We ran HSE12s on a free-standing 2D crystal of monoclinic Pt₃SnS₈ in P2/m, No. 10 (3 layers) and found that its computed E_g (direct) is 2.300 eV. We ran HISS on orthorhombic AgCs₃F₄ in Immm, No. 71 and found that its computed E_g (direct) is 4.870 eV. When a free-standing 2D crystal of trigonal Hf₃S₄Se₂ in P31m, No. 157 (2 layers) is calculated with rVV10, the computed E_g (direct) is 1.546 eV. We ran vdW-DF-cx on monoclinic NbLuO₄ (001) in C2/m, No. 12 (13.5 Å film) and found that its computed E_g (direct) is 3.479 eV. We ran hybrid DFT (HSE06) on rhombohedral HgMgS₂ in R3̄m, No. 166 and found that its computed E_g (direct) is 3.092 eV. When monoclinic Al₃InSb₄ (010) in Cm, No. 8 (6.6 Å film) is calculated with HSE12, the computed E_g (direct) is 0.929 eV. When a (010)-cut slab of ZnBeS₂ (about 7 Å thick ({110} on the underlying cubic axes)) is calculated with hybrid DFT (HSE06), the computed E_g (direct) is 4.498 eV. We ran hybrid DFT (HSE06) on monoclinic HgCsFCl₂ in P2₁/m, No. 11 and found that its computed E_g (direct) is 3.975 eV. When the (100) surface of Hg2Zn3S5 in Imm2 (5.9 Å film) is calculated with HISS+SOC, the computed E_g (direct) is 3.076 eV. When the (11-20) surface of Rb2LiIrH6 in P-3m1 (11.8 Å film) is calculated with DFT-LDA, the computed E_g (direct) is 2.609 eV. When orthorhombic AlIn₄P₂Sb₃ in Imm2, No. 44 is calculated with hybrid DFT (HSE06), the computed E_g (direct) is 0.632 eV. We ran hybrid DFT (HSE06) on the (10-10) surface of Rb2CdSnCl6 in R-3 (4.4 Å film) and found that its computed E_g (direct) is 4.812 eV.